Computed values

With OFR2, we obtain for Ti₂WZr₂C₅ (R3m, rhombohedral) an average DOS within approximately ±0.2 eV of the Fermi level of 0.247 states/eV per atom.